Compound  Symmetry  Case  Method  Result
Ca2Nb2O7  C2/m  (021) surface  r²SCAN  surface energy per unit area 0.83 J/m^2
tetragonal WLi₆N₄  #137  -  the Bethe-Salpeter equation for an X-ray absorption spectrum (on r2SCAN's bands)  BSE-calculated cross-section σ at the first peak of the nitrogen K-edge NEXAFS spectrum 2.90 Mb